Simulation summary

crystal & space group & case & method & remark & result \\
\hline
PdSe2O5 & C2/c & S on O's site, site 8f at 0.13 0.23 0.13, in equilibrium with the phases into which the crystal would decompose & r2SCAN+rVV10 with HSE06 band edges & - & formation energy with Fermi level in mid gap 3.35 eV \\
Sr$_6$CaZr(BO$_3$)$_6$ & #148 & N$_{\mathrm{O}}$ center, 18f (0.04, 0.16, 0.38), growth conditions giving the lowest defect formation energy & r2SCAN with HSE06 band edges & - & formation energy with Fermi level at valence band top (charge +1) 1.85 eV; formation energy with Fermi level at valence band top (charge 0) 2.53 eV; formation energy with Fermi level at valence band top (charge -1) 4.79 eV \\
cubic diamond (carbon) & - & H$_{\mathrm{i}}$–As$_{\mathrm{C}}$ & HSE06 & As_C–H_i(+2) is lower with its parts further apart & net spin moment (charge +2) 0 μB \\
pyrope (Mg$_3$Al$_2$Si$_3$O$_{12}$) & - & Al$_{\mathrm{Si}}$ center & r2SCAN with HSE06 band edges & further charges may be stable & zero phonon line (electron capture at charge 0) 5.31 eV; relaxation energy (electron capture at charge 0) 1.82 eV; mean phonon energy (electron capture at charge 0) 67 meV; lower bound on the Huang Rhys factor (electron capture at charge 0) 27.3; classical barrier to nonradiative capture (electron capture at charge 0) 1.68 eV; emission peak if radiative (electron capture at charge 0) 3.49 eV \\
(010) Ca$_3$MgTe$_4$ surface & #65 & CaMgTe$_2$ termination above Ca$_2$Te$_2$, from the bulk band edges & HSE06 & - & electron affinity 2.98 eV \\
AgScP$_2$Se$_6$ & #163 & H$_{\mathrm{i}}$ center, growth conditions giving the lowest defect formation energy & r2SCAN+rVV10 with HSE06 band edges & - & formation energy with Fermi level in mid gap 1.41 eV \\
hexagonal lanthana & - & diffusion of interstitial Mg, q = +2 & r2SCAN & The lowest form's or the saddle's largest moves, in the smaller cell and then in HSE06, add up to over 0.8 Å, so HSE06's value is less sure; this method missed its lab check & migration barrier (within the (0 0 1) plane) 0.71 eV \\
m-hafnia & - & Va$_{\mathrm{O}}$–Sr$_{\mathrm{Hf}}$ & r2SCAN & the host may rearrange around Sr_Hf–v_O(+2); a lower state of Sr_Hf–v_O(+2) may be missing & metastable transition level above valence band (+2/+1) 0.03 eV \\
ZnTaO$_3$F & #2 & S$_{\mathrm{F}}$ center & r2SCAN with HSE06 band edges & further charges may be stable & transition level above valence band (+3/0) 2.50 eV; transition level below conduction band (+3/0) 3.47 eV; transition level above valence band (0/-1) 2.71 eV; transition level below conduction band (0/-1) 3.26 eV \\
GaAl3N4 & Cm & N vacancy, site 2a at 0.44 0 0.76 & DD-RSH-CAM & - & transition level above valence band (+3/+2) 1.16 eV; transition level below conduction band (+3/+2) 4.49 eV; transition level above valence band (+2/+1) 1.23 eV; transition level below conduction band (+2/+1) 4.42 eV; transition level above valence band (+1/0) 4.53 eV; transition level below conduction band (+1/0) 1.12 eV \\
(110) Ca$_3$Ni$_4$In$_4$ surface & #217 & half a plane of Ca termination above In & r2SCAN & - & tensile surface stress averaged over directions 1.1 N/m \\
WMoO6 & Amm2 & O vacancy, site 4e at 0.5 0.24 0.34 & DD-RSH-CAM & further charges may be stable & transition level above valence band (+2/+1) 2.81 eV; transition level below conduction band (+2/+1) 0.83 eV \\
monoclinic zirconium dioxide & - & diffusion of interstitial B, q = +3 & HSE06 & this method missed its lab check & migration barrier (along [0 0 1]) 0.79 eV \\
nowackiite (Cu6Zn3As4S12) & - & Pr replacing Cu, site multiplicity 9, Wyckoff letter b, coordinates 0.05, 0.17, 0.68 & r2SCAN with HSE06 band edges & further charges may be stable; 4f levels left out & transition level above valence band (+2/0) 0.31 eV; transition level below conduction band (+2/0) 1.32 eV \\
zinc-blende GaN & F-43m & Ga vacancy & HSE06 & - & transition level above valence band (0/-1) 1.56 eV; transition level below conduction band (0/-1) 1.44 eV; transition level above valence band (-1/-2) 2.14 eV; transition level below conduction band (-1/-2) 0.86 eV; transition level above valence band (-2/-3) 2.64 eV; transition level below conduction band (-2/-3) 0.37 eV \\
(111) L12 ZrIr$_3$ surface & #221 & ZrIr$_3$ termination above ZrIr$_3$ & r2SCAN & - & surface energy 2.59 J/m2 \\